We ran r²SCAN with HSE06 band edges on Fe on Li's site in Li4GeO4 in Cmcm (site 8g at 0.15 0.27 0.25) and found that its transition level below conduction band (-1/-2) is 0.29 eV.

When interstitial titanium ($\mathrm{Ti_{i}}$) in orthorhombic BaTi$_4$O$_9$ in Pmmn, No. 59 is calculated with r²SCAN with HSE06 band edges (remark: further charges may be stable), the transition level below conduction band (+3/+2) is 0.87 eV.

We ran r²SCAN with HSE06 band edges on the hydrogen interstitial ($\mathrm{H_{i}}$) in orthorhombic BaTiO$_3$ in Amm2, No. 38 (remark: further charges may be stable; By its imaginary polar vibration the perfect crystal would distort at 0 K, and these numbers are for the undistorted form) and found that its transition level below conduction band (+1/0) is 0.22 eV.

When a niobium-for-zirconium substitution ($\mathrm{Nb_{Zr}}$) in orthorhombic Sr$_2$ZrO$_4$ in Pbam, No. 55 is calculated with DD-RSH-CAM, the transition level below conduction band (0/-1) is 0.85 eV.

When a tungsten antisite on the zinc site ($\mathrm{W_{Zn}}$) in cation-ordered wurtzite Zn$_3$WN$_4$ (Wyckoff site 4b, x = 0.25, y = 0.33, z = 0.5) is calculated with r²SCAN with HSE06 band edges, the transition level below conduction band (0/-1) is 0.97 eV and the transition level below conduction band (-1/-2) is 0.56 eV.

We ran HSE06 on a titanium vacancy ($\mathrm{V_{Ti}}$) in tetragonal Rb$_2$Cu$_2$TiS$_4$ in P4$_2$/mcm, No. 132 and found that its transition level below conduction band (-2/-3) is 0.00 eV.

When interstitial Hf in Y4Hf3O12 in P-1 is calculated with r²SCAN with HSE06 band edges (remark: further charges may be stable), the transition level below conduction band (+1/0) is 1.14 eV.

When interstitial oxygen ($\mathrm{O_{i}}$) in monoclinic PbTi$_2$O$_6$ in C2/m, No. 12 is calculated with r²SCAN with HSE06 band edges, the transition level below conduction band (+1/0) is 0.34 eV.

We ran DD-RSH-CAM on a zirconium-for-yttrium substitution ($\mathrm{Zr_{Y}}$) in orthorhombic Y$_3$ScO$_6$ in Cmc2$_1$, No. 36 (Wyckoff site 8b, x = 0.2, y = 0.39, z = 0.05) and found that its transition level below conduction band (0/-1) is 0.65 eV.

When O on N's site in Ba3Ir(CN)3 in P63/m is calculated with r²SCAN with HSE06 band edges (remark: further charges may be stable), the transition level below conduction band (+1/-1) is 0.23 eV.

When In on Zn's site in AgZnAlF6 in P-31c is calculated with r²SCAN with HSE06 band edges (remark: further charges may be stable), the transition level below conduction band (+1/-1) is 1.40 eV.

When As on Te's site in trigonal Te in P3121 is calculated with HSE06, the transition level below conduction band (0/-1) is 0.60 eV.